Calculated properties

formula, symmetry, system, theory, remark, volume [Å³ per atom]
Mn3Ga, Pm-3n, +0.5% uniaxial strain along [111], r²SCAN, doubtful, 15.4